DFT results

monoclinic Au3Sn2Sb (space group C2/c)
functional: hybrid DFT (HSE06)
theoretical band gap Eg: 0.00 eV

tetragonal YCu4Au8 (space group I4/mmm)
functional: DFT (r2SCAN)
elastic constant C11: 209 GPa
elastic constant C12: 108 GPa
elastic constant C13: 106 GPa
elastic constant C33: 170 GPa
elastic constant C44: 21.7 GPa
elastic constant C66: 32.5 GPa

rhombohedral Ca3Te2 (space group R-3m)
functional: r2SCAN+rVV10
Ca 3d projected DOS at the Fermi level (states/eV per Ca atom): 0.26
Te 5s projected DOS at the Fermi level (states/eV per Te atom): 0.002
Te 5p projected DOS at the Fermi level (states/eV per Te atom): 0.017

rhombohedral GdScO3 (space group R-3)
functional: DFT (r2SCAN)
theoretical V(∂Eg^dir/∂V): -2.40 eV
logarithmic volume derivative of the magnetic moment: 0.02
bulk modulus of elasticity: 156 GPa

orthorhombic NaCd2F5 (space group Cmcm)
functional: hybrid DFT (HSE06)
theoretical smallest direct band-gap energy Eg,dir: 5.63 eV
theoretical Eg (with SOC): 5.43 eV

Tl2NiI2Cl2 (space group Fmmm)
functional: r2SCAN+U+rVV10
volume: 33.2 Å3/atom

betaII-Li2FeSiO4
functional: r2SCAN+U
⟨V_Bader⟩(Li): 2.9 Å^3
⟨V_Bader⟩(Fe): 11.5 Å^3
⟨V_Bader⟩(Si): 2.8 Å^3
⟨V_Bader⟩(O): 15.5 Å^3

Ta2Co2In (space group P4/mbm)
functional: DFT (r2SCAN)
400–700 nm absorption cross section per volume of a sphere in water in the small-particle limit: 9.3 μm²/μm³
700–1350 nm absorption cross section per volume of a sphere in water in the small-particle limit: 3.5 μm²/μm³

orthorhombic C7H4N2O2 (space group P2_12_12_1)
functional: r2SCAN+rVV10
volume: 10.5 Å3/atom

alpha-BaZrF6
functional: DFT (r2SCAN)
shear modulus G: 18.1 GPa
modulus of elasticity: 48.6 GPa
Poisson's ratio (μ): 0.35
ρ: 5.01 g/cm3
bulk modulus of elasticity: 51.8 GPa
elastic anisotropy (universal index): 1.5

monoclinic In2Sn2S3 (space group C2/c)
functional: r2SCAN+rVV10
elastic constant C44: 25.4 GPa
elastic constant C55: 26.5 GPa
elastic constant C66: 24.4 GPa
elastic constant C15: -10.4 GPa
elastic constant C25: 2.6 GPa
elastic constant C35: -6.1 GPa

monoclinic Y3Pt3Ga8 (space group C2/m)
functional: DFT (r2SCAN)
volume: 18.1 Å3/atom